Simulation summary

Li3AgIn2Cl6 (C2) by r²SCAN -> mean distance from Li to its 5 nearest neighbours 2.509 Å, mean distance from Ag to its 5 nearest neighbours 2.668 Å